Computed values

With GGA-PBE, we obtain for zirconium(I) bromide (ZrBr) (C2/m, No. 12) a ρ of 5.38 g cm⁻³, an energy relative to the most stable decomposition products of 169 meV per atom, a cohesive energy Ec of 4.63 eV/atom and a Fermi-level density of states of 0.55 per eV per atom.